Simulation summary

Compound; Space group; System; Theory; Remark; Result
Te4V; P4/mcc; (100) surface, slab thickness = 19.1 Å; HISS+SOC; -; calculated bandgap energy 0.0 eV
AsB2Nb5; Fmmm; neutral N interstitial, 32-atom simulation cell, with respect to the elemental phases; PET-OMAD-S (machine-learned potential); -; formation enthalpy -0.9 eV
Mg3Nb6O11; P-3m1; Er substituting for Nb, 1 in 12; SevenNet-l3i5 (machine-learned potential); -; energy of substitution -1.1 eV
MgPt2Ta; P4/mmm; -; r²SCAN+SOC; doubtful: it includes the strain energy of another functional's geometry; formation energy -0.8 eV/atom